tetragonal RhNiSi2 (P4mm) | DFT-LDA | density of states within about 0.4 eV of the Fermi energy: 0.383 states/eV per atom
cubic titanium trialuminide, Zn_Al defect, substitution level 1/24 | HSE06 hybrid DFT | density of states within about 0.4 eV of the Fermi energy: 0.423 states/eV per atom
tetragonal La2AgCu3As4 (P-4m2), neutral Vac_As defect (site 3 of 3), simulation box of 30 atoms | HSE06 hybrid DFT | density of states within about 0.4 eV of the Fermi energy: 0.209 states/eV per atom
orthorhombic Ta3Mo3Si8 (Amm2) | DFT-LDA | density of states within about 0.4 eV of the Fermi energy: 0.326 states/eV per atom
tetragonal Fe9PtNi2 (P4/mmm), Al_Fe defect (next to 8 Fe), substitution level 1/18 | DFT (PBEsol) | density of states within about 0.4 eV of the Fermi energy: 1.305 states/eV per atom | spin polarization around the Fermi energy: -3.98 % | maximum local spin moment: 2.581 μ_B
Fe3Pt2Ni3 (Pmmm), neutral Ni vacancy (next to 4 Fe, 4 Ni and 4 Pt), 32-atom cell | DFT (PBEsol) | density of states within about 0.4 eV of the Fermi energy: 0.866 states/eV per atom | spin polarization around the Fermi energy: -32.76 % | maximum local spin moment: 3.024 μ_B
tetragonal CaZn4Si3 (P4/mmm) | r2SCAN meta-GGA | density of states within about 0.4 eV of the Fermi energy: 0.173 states/eV per atom
cubic triiron aluminide (Fe3Al) (Fm-3m) | r²SCAN+rVV10 | density of states within about 0.4 eV of the Fermi energy: 0.761 states/eV per atom | spin polarization around the Fermi energy: -54.89 % | maximum local spin moment: 2.654 μ_B; vs experimental value: ordered moment 1.46 μB (D03, for Fe, 298 K, A site, neutron diffraction)
1T-titanium diselenide (P-3m1), Sc_Ti defect, substitution level 1/9 | rev-vdW-DF2 | density of states within about 0.4 eV of the Fermi energy: 0.283 states/eV per atom
Al2B5N5As2 (R3m), P substituting for N (site 4 of 5), 20% P | GFN1-xTB (tight binding) | density of states within about 0.4 eV of the Fermi energy: 0.112 states/eV per atom
rhombohedral MgCrF6 (R-3) | DFT (PBEsol) | density of states within about 0.4 eV of the Fermi energy: 0.503 states/eV per atom | spin polarization around the Fermi energy: 100 % | maximum local spin moment: 1.698 μ_B
monoclinic InAu2Bi (Pm) | r2SCAN meta-GGA | density of states within about 0.4 eV of the Fermi energy: 0.373 states/eV per atom
MAX-phase niobium gallium carbide, Cl_C defect, substitution level 1/8 | DFT-LDA | density of states within about 0.4 eV of the Fermi energy: 0.484 states/eV per atom
hexagonal Ta5MoN6 (P-6), P_N defect, x_P = 5.56% | HISS | density of states within about 0.4 eV of the Fermi energy: 0.192 states/eV per atom
trigonal TiRhZn (P-3m1) | r2SCAN meta-GGA | density of states within about 0.4 eV of the Fermi energy: 0.528 states/eV per atom
orthorhombic RuCo5Al6 (Cmmm), Ni_Co defect (site 3 of 3), x_Ni = 20% | r²SCAN+rVV10 | density of states within about 0.4 eV of the Fermi energy: 0.382 states/eV per atom